Simulation summary

Fe₂Sr₂O₅ (Ima2) (FM ordering) was studied in r2SCAN meta-GGA (remark: doubtful: it includes the strain energy of another functional's geometry), where its energy of formation equals -2.3 eV per atom. When Fe2Sr2O5 (Ima2) is measured, the formation enthalpy is -509.6 kcal/mol (298 K).

FeV₅O₉F₃ (Amm2) was studied in PBE+U, where its energy of formation equals -2.5 eV per atom.

AuAg₃S₂ (Ibam) was studied in DFT (PBEsol), where its energy of formation equals 0.1 eV per atom.

CoHo₄Mg (F4̄3m) was studied in DFT (PBE), where its energy of formation equals -0.2 eV per atom.

Within DFT (PBE), Y2Sc2InN5 (R3m) (remark: doubtful: it includes the strain energy of another functional's geometry) is found to have an energy of formation of -1.3 eV per atom.

Within LAK, PtCrS₄ (P2/m) (remark: doubtful: it includes the strain energy of another functional's geometry) is found to have an energy of formation of -0.5 eV per atom.

Within rev-vdW-DF2, Sn₂CdGeO₄ (Cm) is found to have an energy of formation of -1.2 eV per atom.

GeSi₄C₄Sn (P3m1) was studied in PET-MAD-S 1.6 (machine-learned potential), where its energy of formation equals 0.2 eV per atom.